First-principles data

r2SCAN gives Be2HgSe3 [Cc, monoclinic] a volume of 20.6 Å³/atom.